InGa3Al2P6 (P3m1) / LDA / V/N: 21 A^3/atom
Hf2Pb (I4/mcm) / HSE06 / calculated electronic band gap: 0.0 eV
Ba2Pt2SnSbGe4 (Amm2) / WC (remark: doubtful: it includes the strain energy of another functional's geometry) / enthalpy of mixing ΔH_mix from the I4mm end members BaPtSnGe2 and BaPtSbGe2: 0.982 meV per atom
GaPSSe3 (P1), +1.5% biaxial strain in the (001) plane / r²SCAN / E(ε) − E(0): 0.716 meV per atom / average in-plane normal stress (+ tensile, − compressive): 0.294 GPa